Calculated properties

| Compound | Symmetry | Method | Remark | Net moment [μB/atom] |
|---|---|---|---|---|
| Rb2Cu9CdV6O26 | Pm | r2SCAN+U | the magnetic order is undecided | 0.02 |
| In₂C₄As₂N₂H₁₆Se₇ | C2/c | r2SCAN+rVV10 | - | 0.00 |
| BiSiTe₃ | P3̄1m | vdW-DF-cx | - | 0.00 |
| Sb2AsS2 | C2/m | r2SCAN+rVV10 | - | 0.00 |
| Mg₃WN₄ | Pmn2₁ | r²SCAN | - | 0.00 |
| NaPdF₃ | P1̄ | HSE06 | - | 0.00 |
| LaPt2Si | Cmcm | r²SCAN | - | 0.00 |
| Rb4NaNb5O15 | Pm | r2SCANh | - | 0.00 |
| PrLuO3 | Pnma | r2SCANh | 4f moments left out | 0.00 |
| MoN | P63/mmc | r²SCAN | - | 0.00 |
| BaCa3Ti4O12 | I4mm | r2SCANh | - | 0.00 |
| cubic antiperovskite Ca₃PN | - | r2SCAN+rVV10 | - | 0.00 |